DFT results

| Crystal | Method | Segregation energy [eV] |
|---|---|---|
| copper–zirconium alloy (Zr content: 0.1%, grain size: 200 nm, boundary type: Σ5(310)) | GGA-PBE | -1.80 |